Simulation summary

TaTiNa2O5F (Pc, no. 7) by DFT-r2SCAN -> crystallographic density Dx 5.43 g/cc, E_hull (compound itself excluded from the hull) 18 meV per atom, E_coh 6.01 eV atom⁻¹